We ran optB88-vdW on ordered Sr$_{1.75}$Ca$_{0.25}$As (#160) and found that its density of states within about 0.4 eV of the Fermi level is 0.585 states/eV per atom.
We ran HSE on Ti$_{2}$InN MAX phase and found that its calculated band gap is 0.0 eV. In experiments on it, the band gap is 0 eV (Cr2AlC type, a metal, no gap).
We ran optB86b-vdW+SOC on BaMn2SbAs (I4mm) (remark: not the ground state) and found that its density of states within about 0.2 eV of the Fermi level is 0.720 states/eV per atom, its largest spin moment on one atom is 2.084 μB and its largest orbital moment on one atom, in size is 0.034 μB.
We ran rVV10 on ordered As$_{0.5}$P$_{0.5}$Bi$_{2}$ (#8) and found that its volume is 32 Å³/atom.